Bi2SSeI2, sheet by HISS (remark: doubtful) -> electron affinity 4.44 eV
MgPb2S3(11-20) surface [#164], 12.0 Å thick by PBEsol (remark: doubtful: the cells may differ in a second way, such as a distortion that only some of them made, so their differences needn't come from the stated change) -> electron affinity 3.60 eV
Pb3S2I2(110) surface [#12], 12.3 Å thick by r2SCAN -> electron affinity 3.50 eV
Ga3PAs2 [C2221], (110) surface, 15.9 Å film by SCAN+rVV10 -> electron affinity 3.98 eV
Cd2SnO4(110) surface [#12], 12.5 Å thick by LDA -> electron affinity 5.81 eV
Cu2ZnBr4(101) surface [#121], 5.0 Å thick by HSE06 -> electron affinity 2.99 eV
Cs2AuMnBr6(100) surface [#139], 7.7 Å thick by r2SCAN -> electron affinity 5.33 eV
In2Ga2S3Se, atomically thin sheet by LDA (remark: doubtful) -> electron affinity 4.70 eV
K3Cl2I(11-20) surface [#164], 11.4 Å thick by r2SCAN -> electron affinity 1.18 eV
YBiO3(0001) surface [#148], 14.8 Å thick by PBEsol -> electron affinity 3.90 eV
beta-Ag2CdI4(101) surface [#121], 17.0 Å thick by HSE06 -> electron affinity 3.60 eV
In2GaAl2As5 [Imm2], (010) surface, 8.3 Å film by r²SCAN+D4 -> electron affinity 3.97 eV
AgHS(110) surface [#40], 6.5 Å thick by PBEsol -> electron affinity 3.34 eV
Cd3STe2 [P3m1], (11-20) surface, 4.4 Å film by r²SCAN+D3(BJ)-ATM -> electron affinity 3.35 eV
MnGe4Se5(110) surface [#79], 12.3 Å thick by LDA -> electron affinity 4.12 eV
AgCd2AlSe4(100) surface [#121], 12.0 Å thick by r2SCAN -> electron affinity 4.84 eV
RbLiCd3O4(010) surface [#8], 5.5 Å thick by HSE06 -> electron affinity 3.18 eV
Li2HfCl6, substitutional S on the Cl site in a sheet, 1 in every 24 substituted by HSE06 -> electron affinity 6.02 eV
TlSe-type KInS2(100) surface, 15.4 Å thick by LDA -> electron affinity 4.09 eV
W2SnS4Se2, atomically thin sheet by LDA (remark: doubtful) -> electron affinity 5.42 eV
KCuTe(11-20) surface [#187], 19.7 Å thick by r2SCAN -> electron affinity 2.40 eV
Sn2Pt2SSe7 [#8], atomically thin sheet, layer number N = 1 by TASK (remark: doubtful) -> electron affinity 4.51 eV
CaAuSb(10-10) surface [#186], 12.1 Å thick by PBEsol -> electron affinity 3.91 eV
KNaC2(010) surface [#62], 8.2 Å thick by HSE06 -> electron affinity 0.88 eV
Sc2CrH6(111) surface [#225], 11.2 Å thick by PBEsol -> electron affinity 2.32 eV
InGa4N2As3(11-20) surface [#160], 3.7 Å thick by HSEsol -> electron affinity 3.47 eV
Rb2YScS4, (11-20) thin film, about 8 Å thick, with potassium in place of the outermost rubidium by r2SCAN -> electron affinity 2.27 eV
SbS2, Bi substituting for S (next to 1 Sb) in a sheet, 1 in 20 by r2SCAN (remark: doubtful) -> electron affinity 4.55 eV
ZrOTe [#129], atomically thin sheet, layer number N = 1 by r²SCAN+rVV10 -> electron affinity 4.51 eV
AgNO3 [P21212], (001) surface, 5.1 Å film by HSEsol -> electron affinity 3.67 eV
MgPbSe2(100) surface [#12], 4.0 Å thick by rVV10 -> electron affinity 2.93 eV
LaCu2InO4 [P-3m1], (11-20) surface, 5.4 Å film by r2SCAN -> electron affinity 3.39 eV